DFT results

[r²SCAN+rVV10//rev-vdW-DF2] reaction 2 RuCp2(g) + 3 SiHCl3(g) + 13 H2(g) → Ru2Si3(s) + 10 C2H4(g) + 9 HCl(g) (remark: this method missed its lab check, putting depositions too far uphill): electronic energy of reaction = 3.37 eV, reaction Gibbs energy at 200 °C with all gaseous species at partial pressures of 1 bar = 2.22 eV, reaction Gibbs energy at 300 °C with all gaseous species at partial pressures of 1 bar = 1.70 eV, reaction Gibbs energy at 400 °C with all gaseous species at partial pressures of 1 bar = 1.22 eV
[r²SCAN + T-matrix and Boltzmann transport] alpha-Al2O3 in No. 167, cobalt on the aluminum site, charge -1, 3 unpaired electrons, no free-carrier scattering, 1e20 defects/cm³, averaged over directions (remark: this method missed its lab check on dopants that give free carriers; the defect's scattering is probably a little low; leaves out scattering by the defect's spin or reorientation): lattice thermal conductivity reduction at room temperature = 17 %, increase in thermal resistivity at room temperature = 5.2 m K/kW
[HSE06 on r²SCAN+rVV10 geometries] monoclinic Hf0.5Zr0.5O2 of space group P21/c doped with La (12.5% of cation sites) and Ce (6.25% of cation sites), compensated by vacancies on 3.12% of O sites, stress-free, one quasi-random Hf13Zr13La4Ce2O62 cell (remark: not checked against measurements; the polar phase is strongly distorted): HOMO energy relative to the polar Pca2_1 phase, anion-aligned = -0.12 eV, ΔE_CBM vs polar Pca21 phase (anion alignment) = 0.25 eV
[HSE06-D3(BJ)//r²SCAN+rVV10] pristine InP(110) surface, etch step NF3(g) → F (on 1 In) + NF2 (on 1 P) (NF3 breaking its N-F bond), 1.47 nm² cell (remark: not checked against measurements): reactant adsorption energy before reaction (negative means binding) = -0.22 eV, reaction energy relative to the separated reactants = -2.00 eV
[r2SCAN] cubic diamond (C), pair made of a substitutional nitrogen dopant and hydrogen in an interstitial position, in its lowest form at each charge: lowest principal value of the force dipole tensor at defect charge q = 0 (positive when it dilates the crystal) = -0.6 eV, intermediate principal elastic dipole component, charge 0 (sign convention: positive = expansive) = -0.6 eV, highest principal component of the elastic dipole tensor, P_max (charge state 0, positive for expansion of the host) = 41.1 eV
[ωB97M-V/SMD//B3LYP-D4] the second transition state in the aqueous cleavage of the Ti-N bond of Ti(OH)3-NH2 (a cluster model of the oxidised surface of a nitride of Ti) by HO2⁻ (keeping its O-O bond), 3 further explicit waters, etchant at 1 mol/L, a path on which the metal first binds the new group; at this point: Ti-N breaks: Wiberg bond order (WBO) of the titanium–nitrogen bond to the leaving group = 0.07, IAO-derived charge of the titanium center = 1.39 e, intrinsic atomic orbital (IAO) charge of the departing nitrogen = -0.86 e
[HSE06] C-type Y2O3, nickel on the yttrium site, in its lowest form at each charge (remark: not checked against measurements): acceptor ionization energy (0/-) = 1.37 eV, dε(0/-1)/dP, referenced to the VBM = 40 meV/GPa, rate of change with pressure of EC − ET for the (0/-1) level = -11 meV/GPa
[PBEsol] Pt6 cluster adsorbed on clean MgO(100), lowest form found, unreacted with the surface (remark: the same calculation in r2SCAN+rVV10 missed its lab check; the program warned about an electronic state): E_bind per atom, free-atom reference (positive = stable) = 4.47 eV
[r2SCAN] N_O defect in a-In-Ga-O (In/Ga = 1/1), at an O site originally bonded to Ga at 1.81 Å, In at 2.05 Å, In at 2.21 Å (remark: a learned potential made the glass; not checked against measurements, and a related check on crystals missed; the RPA puts such levels lower in energy; one site in one model): (+/-) thermodynamic transition level below the conduction band edge = 0.61 eV
[transition-state theory on rev-vdW-DF2//r²SCAN+rVV10] amorphous Si3N4 with 4.3 NH2 and 4.3 NH per nm², reaction [C7H5O2]* + Ru(EtCp)2 → EtCp* + [C7H5O2]Ru(EtCp) (Ru(EtCp)2 = bis(ethylcyclopentadienyl)ruthenium) at a full inhibitor layer of benzoic acid (bound by PhCOOH + NH2* → C7H5O2* + NH3; 4.3 per nm²), less one molecule per cell,, 1.16 nm² cell, gas at 10 Pa (remark: not checked against measurements; from a constrained structure, not a true saddle; its edge-sharing tetrahedra may be unusually reactive; one patch of a glass that a learned potential made; the final products' energy is unknown; the slab has a lower form; with estimated vibrations): lg(r_net / s⁻¹) per site, competing pathways excluded, T = 150 °C = -75.7, lg(r_net / s⁻¹) per site, competing pathways excluded, T = 250 °C = -61.5, lg(r_net / s⁻¹) per site, competing pathways excluded, T = 350 °C = -51.9
[r²SCAN molecular dynamics] AlN in No. 186, PKA on the Al sublattice, wurtzite structure, bonded to 4 N, 192-atom cell at 0 K, kicked about 3° off the line of one of its bonds, towards that neighbour, 3° from pointing at a bonded neighbour, 108° from the c axis, on a line that passes 0.1 Å from the N atom 1.9 Å ahead, one trajectory after a recoil of 20.6 eV: time at which the potential energy reaches its maximum = 79.6 fs, PKA displacement at the potential energy maximum = 0.37 Å, Al–Al distance of closest approach in the simulation cell = 2.40 Å, shortest Al-N interatomic distance in the supercell during the trajectory = 1.31 Å, N–N distance of closest approach in the simulation cell = 1.36 Å
[optB88-vdW//rev-vdW-DF2] reaction Ti(CH3)2Cp2* → Ti(CH3)Cp2* + CH3* on Si-terminated C54-TiSi2(111) precovered with 8.8 Si per nm², 1.82 nm² cell (remark: the same calculation in rev-vdW-DF2 missed its lab check on clean surfaces' barriers; a pose with a barely broken bond is lower; an adsorbed state may be short-lived; the search may have missed a lower arrangement of the layer): ETS − EIS, with the adsorbed reactant as initial state = 0.06 eV
[r²SCAN+rVV10 on rescaled rev-vdW-DF2 geometries] O out-diffusion at the Cu(110) surface, 1.8 O atoms/nm², from its most stable site up to 2.15 Å deep to that on the surface: overall classical barrier height (ZPE excluded) = 0.47 eV
[RPBE//rev-vdW-DF2] Mo((CH3)3CN)(N(CH3)2)2 adsorbed on Si-terminated Mo3Si(110) (remark: the same calculation in rev-vdW-DF2 missed its lab check): formation energy ΔEf with respect to solid molybdenum and gaseous CH4, NH3 and H2 = 8.60 eV
[BEEF-vdW on rev-vdW-DF2 geometries] bare W(110) substrate, ordered monolayer of the carboxylic acid C13H26O2 (R-COOH → RCOO* + ½ H2, R = dodecyl) (remark: not checked against measurements; a small difference, which magnifies errors; at one density or more, a carboxylate has bent over, and binds through its carbon too; at one density or more, a packing with broken molecules is lower, so the layer may not last): incremental reaction energy per added molecule (3.54 → 4.04 nm⁻², negative if exothermic) = -4.1 eV
[RPBE//rev-vdW-DF2] molybdenum film growth reaction MoO2I2(g) + 3 CH3CH2OH(g) → Mo(s) + 3 CH3CHO(g) + 2 H2O(g) + 2 HI(g) (remark: this method missed its lab check, putting depositions too far uphill): electronic energy of reaction = 3.15 eV, reaction Gibbs energy at 200 °C with all gaseous species at partial pressures of 1 bar = 0.58 eV, reaction Gibbs energy at 300 °C with all gaseous species at partial pressures of 1 bar = 0.14 eV, reaction Gibbs energy at 400 °C with all gaseous species at partial pressures of 1 bar = -0.29 eV